Calculated properties

| Crystal | Case | Theory | Result |
|---|---|---|---|
| isolated neutral Be–Mg diatomic system | energetically lowest electronic state obtained | scalar-relativistic r2SCAN | highest occupied orbital energy (0.05 Å apart) -8.15 eV; highest occupied orbital energy (0.07 Å apart) -8.00 eV; highest occupied orbital energy (0.1 Å apart) -7.61 eV; highest occupied orbital energy (0.125 Å apart) -7.44 eV; highest occupied orbital energy (0.15 Å apart) -7.02 eV; highest occupied orbital energy (0.2 Å apart) -6.50 eV |
| isolated neutral Li–Se diatomic system | energetically lowest electronic state obtained | scalar-relativistic r2SCAN | highest occupied orbital energy (0.1 Å apart) -2.39 eV; highest occupied orbital energy (0.125 Å apart) -2.35 eV; highest occupied orbital energy (0.15 Å apart) -2.33 eV; highest occupied orbital energy (0.2 Å apart) -2.37 eV; highest occupied orbital energy (0.25 Å apart) -2.40 eV; highest occupied orbital energy (0.3 Å apart) -2.42 eV |
| isolated neutral V–Xe diatomic system | energetically lowest electronic state obtained | scalar-relativistic r2SCAN | highest occupied orbital energy (1.3 Å apart) -4.69 eV; highest occupied orbital energy (1.4 Å apart) -4.26 eV; highest occupied orbital energy (1.5 Å apart) -3.85 eV; highest occupied orbital energy (1.6 Å apart) -3.55 eV; highest occupied orbital energy (1.8 Å apart) -3.00 eV; highest occupied orbital energy (2 Å apart) -2.75 eV |
| isolated neutral Zr–Au diatomic system | energetically lowest electronic state obtained | scalar-relativistic r2SCAN | highest occupied orbital energy (1.4 Å apart) -3.89 eV; highest occupied orbital energy (1.5 Å apart) -3.71 eV; highest occupied orbital energy (1.6 Å apart) -3.50 eV; highest occupied orbital energy (1.8 Å apart) -3.22 eV; highest occupied orbital energy (2 Å apart) -3.26 eV; highest occupied orbital energy (2.2 Å apart) -3.42 eV |
| isolated neutral H–Au diatomic system | energetically lowest electronic state obtained | scalar-relativistic r2SCAN | highest occupied orbital energy (0.7 Å apart) -6.89 eV; highest occupied orbital energy (0.8 Å apart) -6.86 eV; highest occupied orbital energy (0.9 Å apart) -6.83 eV; highest occupied orbital energy (1 Å apart) -6.80 eV; highest occupied orbital energy (1.1 Å apart) -6.76 eV; highest occupied orbital energy (1.2 Å apart) -6.73 eV |
| isolated neutral Te–Ta diatomic system | energetically lowest electronic state obtained | scalar-relativistic r2SCAN | highest occupied orbital energy (0.4 Å apart) -5.21 eV; highest occupied orbital energy (0.45 Å apart) -3.64 eV; highest occupied orbital energy (0.5 Å apart) -4.45 eV; highest occupied orbital energy (0.6 Å apart) -5.06 eV; highest occupied orbital energy (0.7 Å apart) -4.65 eV; highest occupied orbital energy (0.8 Å apart) -4.43 eV |
| isolated neutral Na–Sc diatomic system | energetically lowest electronic state obtained | scalar-relativistic r2SCAN | highest occupied orbital energy (0.125 Å apart) -3.46 eV; highest occupied orbital energy (0.15 Å apart) -3.39 eV; highest occupied orbital energy (0.2 Å apart) -2.57 eV; highest occupied orbital energy (0.25 Å apart) -3.99 eV; highest occupied orbital energy (0.3 Å apart) -4.95 eV; highest occupied orbital energy (0.35 Å apart) -5.10 eV |
| an isolated pair of neutral Be and Ne atoms | lowest electronic state found | scalar-relativistic r2SCAN | highest occupied orbital energy (0.6 Å apart) -4.43 eV; highest occupied orbital energy (0.7 Å apart) -4.47 eV; highest occupied orbital energy (0.8 Å apart) -4.46 eV; highest occupied orbital energy (0.9 Å apart) -4.45 eV; highest occupied orbital energy (1 Å apart) -4.43 eV; highest occupied orbital energy (1.1 Å apart) -4.43 eV |
| isolated neutral He–B diatomic system | energetically lowest electronic state obtained | scalar-relativistic r2SCAN | highest occupied orbital energy (0.05 Å apart) -9.14 eV; highest occupied orbital energy (0.07 Å apart) -9.23 eV; highest occupied orbital energy (0.1 Å apart) -9.24 eV; highest occupied orbital energy (0.125 Å apart) -8.35 eV; highest occupied orbital energy (0.15 Å apart) -8.01 eV; highest occupied orbital energy (0.2 Å apart) -7.40 eV |
| isolated neutral Be–Mn diatomic system | energetically lowest electronic state obtained | scalar-relativistic r2SCAN | highest occupied orbital energy (0.1 Å apart) -2.76 eV; highest occupied orbital energy (0.125 Å apart) -5.04 eV; highest occupied orbital energy (0.15 Å apart) -5.07 eV; highest occupied orbital energy (0.2 Å apart) -5.10 eV; highest occupied orbital energy (0.25 Å apart) -5.12 eV; highest occupied orbital energy (0.3 Å apart) -5.03 eV |
| isolated neutral As–In diatomic system | energetically lowest electronic state obtained | scalar-relativistic r2SCAN | highest occupied orbital energy (0.3 Å apart) -2.73 eV; highest occupied orbital energy (0.35 Å apart) -2.57 eV; highest occupied orbital energy (0.4 Å apart) -2.78 eV; highest occupied orbital energy (0.45 Å apart) -2.29 eV; highest occupied orbital energy (0.5 Å apart) -2.06 eV; highest occupied orbital energy (0.6 Å apart) -2.67 eV |
| an isolated pair of neutral Zr and Re atoms | lowest electronic state found | scalar-relativistic r2SCAN | highest occupied orbital energy (0.8 Å apart) -2.41 eV; highest occupied orbital energy (0.9 Å apart) -2.69 eV; highest occupied orbital energy (1 Å apart) -2.80 eV; highest occupied orbital energy (1.1 Å apart) -2.83 eV; highest occupied orbital energy (1.2 Å apart) -2.89 eV; highest occupied orbital energy (1.3 Å apart) -3.01 eV |